We ran HSE06 on a C atom (bonded to 4 Si at 1.85 to 1.90 Å; 2.6 Å from the defect's centre; 1.4 Å into the 4H-SiC from the interface at the Si face (0001) of 4H-SiC) at a C dangling bond (backed by three Si, a C adatom on the hollow site) (charge 0; spin moment 1 μB; 0.4 Å into the amorphous SiO2 from the interface at the Si face (0001) of 4H-SiC) in a stack of model 4 of a 4H-SiC slab with SiO2-covered polar surfaces (remark: one small model of the interface) and found that its ground-state intrinsic atomic orbital charge q_IAO of C is -1.10 e.